Calculated properties

According to DFT-r2SCAN, t-phase ZrO2 (P42/nmc) with 6.25% B (cation-site basis) and 1.56% compensating O vacancies (O-site basis) (stress-free, one quasi-random Zr30B2O63 cell) (remark: not checked against measurements; the tetragonal cell is distorted, and is tetragonal only on average) has a mean optical permittivity of 4.90.